| crystal | symmetry | case | functional | remark | result | experimental value |
|---|---|---|---|---|---|---|
| cubic IrPS | #198 | F-for-S substitution (FS) | r2SCAN with HSE06 band edges | - | number of unpaired spins in charge state +1 0.00; number of unpaired spins in charge state 0 1; number of unpaired spins in charge state -1 0.00 | - |
| kappa-phase Mo4Hf9Si(10-10) surface | - | top layer half a plane of Hf, then 2 Hf and Si | DFT-r2SCAN | - | E_vac − E_F 3.61 eV | - |
| trigonal Ca2SrP2 | #164 | P vacancy (VP) | DD-RSH-CAM | further charges may be stable | charge-state transition level (2+/3+) referenced to the VBM 0.13 eV; charge-state transition level (2+/3+) under the CBM 2.55 eV; charge-state transition level (1+/2+) referenced to the VBM 1.09 eV; charge-state transition level (1+/2+) under the CBM 1.59 eV | - |
| Zn2SnSiN4 | Pmn21 | Ni on Sn's site | r2SCAN with HSE06 band edges | further charges may be stable | number of unpaired spins in charge state +1 3; number of unpaired spins in charge state 0 4; number of unpaired spins in charge state -1 3; number of unpaired spins in charge state -2 2 | - |
| wurtzite GaSb | P63mc | (10-10) surface, ending in GaSb over GaSb, from the bulk band edges | DFT-HSE06 | - | ionization potential 4.67 eV | GaSb (F-43m): ionisation energy 4.8 eV (photoemission threshold) |
| orthorhombic Cr4Zr2Si5(010) surface | #72 | top layer Si, then Cr | DFT-r2SCAN | - | E_vac − E_F 4.97 eV | - |
| stannite Cu2CdSiTe4 | I-42m | In on Cd's site, in the growth that favours it most | r2SCAN+rVV10 with HSE06 band edges | - | formation energy at the VBM for charge state +1 0.02 eV; formation energy at the VBM for charge state 0 1.16 eV; formation energy at the VBM for charge state -1 2.38 eV | - |
| monoclinic ordered In0.125Ga0.875N | #8 | neutral In vacancy (VIn), In-rich | DFT-r2SCAN | - | formation energy E_f 5.81 eV | - |
| monoclinic Al2SrBa2P4 | #12 | V_Ba migration, ion charge: 2, path: the easiest | r2SCAN+rVV10 on a learned potential's paths | - | diffusion energy barrier 0.77 eV | - |
| MgV4O10 | P-1 | (01-1) surface, ending in O (out of VO) over V (out of VO) and O | r2SCAN+U | - | displacement of surface oxygen atoms away from the middle of the slab -0.03 Å | - |
| orthorhombic Zn2MgO3 | #44 | N-for-O substitution (NO), 4d site at (0, 0.17, 0.75) | r2SCAN with HSE06 band edges | - | E_ZPL (hole capture, initial charge -1) 2.14 eV; E_rel (h⁺ capture at q = -1) 0.60 eV; mean phonon energy ħω for hole capture at q = -1 53 meV; HR factor S, lower limit (h⁺ capture, charge state -1) 11.4; classical NMP hole-capture barrier (initial charge state -1) 0.97 eV; peak emission energy E_em for hole capture at charge -1 (if radiative) 1.53 eV | - |
| B0.733Ni0.267As | #216 | chemically disordered alloy | DFT-r2SCAN | - | formation energy per atom 0.01 eV/atom | - |
| L12 ScPd3 | Pm-3m | (100) surface, ending in 2 Pd over ScPd and, on the other side, ending in ScPd over 2 Pd | DFT-r2SCAN | - | mean specific surface energy 1.79 J/m²; mean direction-averaged surface stress (tensile positive) 1.6 N/m | - |
| La0.375Bi0.625VO4 | I41/amd | random alloy | DFT-HSE06 | - | energy gap to the conduction band edge at the Γ point 4.37 eV; bandgap to the lowest conduction state at the zone-edge wave vector (0.5, 0, 0.5) 4.42 eV | - |
| atokite (SnPd3) | - | (110) face, top layer half a plane of Pd, then PdSn | DFT-r2SCAN | - | displacement of surface palladium atoms away from the middle of the slab -0.20 Å | - |
| LaSb3O9 | Cmcm | La on Sb's site, site 4a at 0 0 0, in the growth that favours it most | r2SCAN with HSE06 band edges | further charges may be stable | formation energy at the VBM for charge state -1 6.32 eV; formation energy at the VBM for charge state -2 7.57 eV | - |
| rock-salt tin monophosphide(100) surface | #225 | top layer SnP, then SnP | DFT-r2SCAN | - | E_vac − E_F 4.35 eV | - |
| beta-silicon nitride | - | B–Mg defect pair (BSi–MgSi) | PBE0 | - | metastable charge-state transition level (1−/0) referenced to the VBM 1.46 eV; metastable charge-state transition level (2−/1−) referenced to the VBM 1.43 eV | - |
| hexagonal WSi2 | P6222 | (10-10) surface, ending in half a plane of W over 2 Si, from the bulk band edges | DFT-HSE06 | - | ionization potential 3.99 eV | - |
| kravtsovite (Ag2PdS) | - | (100) face, top layer Ag, then PdS | DFT-r2SCAN | - | average surface stress (f_xx + f_yy)/2 (positive in tension) -0.6 N/m | - |
| MgZn7Se8 | F-43m | interstitial Se, in the growth that favours it most | r2SCAN with HSE06 band edges | - | energy of defect formation with the Fermi level at the gap centre 2.23 eV | - |
| monoclinic beryllium diphosphide (BeP2) | #15 | interstitial H (H_i), growth conditions giving the lowest defect formation energy | r2SCAN with HSE06 band edges | - | formation energy at the VBM for charge state +1 1.23 eV; formation energy at the VBM for charge state -1 3.62 eV | - |
| stibioclaudetite (SbAsO3) | #14 | interstitial As (As_i) | r2SCAN+rVV10 with HSE06 band edges | further charges may be stable | charge-state transition level (1+/3+) referenced to the VBM 1.79 eV; charge-state transition level (1+/3+) under the CBM 2.70 eV; charge-state transition level (0/1+) referenced to the VBM 1.93 eV; charge-state transition level (0/1+) under the CBM 2.57 eV; charge-state transition level (1−/0) referenced to the VBM 2.85 eV; charge-state transition level (1−/0) under the CBM 1.65 eV | - |
| cubic ordered Ga0.875Al0.125P | #216 | Al vacancy (VAl), growth conditions giving the lowest defect formation energy | r2SCAN with HSE06 band edges | further charges may be stable | energy of defect formation with the Fermi level at the gap centre 3.00 eV | - |
| trigonal YCaLiBr6 | #163 | O-for-Br substitution (OBr), growth conditions giving the lowest defect formation energy | r2SCAN+rVV10 with HSE06 band edges | - | energy of defect formation with the Fermi level at the gap centre 1.57 eV | - |
| orthorhombic Pd5Fe(010) surface | #65 | top layer 2 Pd, then FePd | DFT-r2SCAN | - | specific surface energy 1.64 J/m² | - |
| L12 Pt3Y(111) surface | #221 | top layer Pt3Y, then Pt3Y | DFT-r2SCAN | - | displacement of surface platinum atoms away from the middle of the slab -0.07 Å; displacement of surface yttrium atoms away from the middle of the slab 0.13 Å | - |
| hexagonal lanthana | #164 | Au-for-La substitution (AuLa) | r2SCAN with HSE06 band edges | further charges may be stable | 300 K emission peak width (FWHM) for capture of a VBM hole by the -1 charge state 0.72 eV | - |
| orthorhombic GaNdBaO4 | #19 | Nd vacancy (VNd), growth conditions giving the lowest defect formation energy | r2SCAN with HSE06 band edges | - | formation energy at the VBM for charge state +3 2.88 eV; formation energy at the VBM for charge state +2 3.45 eV; formation energy at the VBM for charge state +1 4.43 eV; formation energy at the VBM for charge state 0 5.46 eV; formation energy at the VBM for charge state -2 7.85 eV; formation energy at the VBM for charge state -3 9.65 eV | - |
| arsenopyrite-type rhodium diantimonide | - | Se-for-Sb substitution (SeSb), Wyckoff site 4e at 0.16, 0.14, 0.83, growth conditions giving the lowest defect formation energy | r2SCAN with HSE06 band edges | - | energy of defect formation with the Fermi level at the gap centre 0.36 eV | - |
| tetragonal garnet calcium metagermanate | - | interstitial O (O_i) | r2SCAN with HSE06 band edges | - | 300 K emission peak width (FWHM) for capture of a VBM hole by the -2 charge state 0.66 eV | - |
| tetragonal Mn2Rb3Cl7 | #139 | neutral Cl vacancy (VCl), Wyckoff site 8g, x = 0, y = 0.5, z = 0.09, chlorine-rich environment | r2SCAN+U+rVV10 | - | Δμ_tot 1 μ_B | - |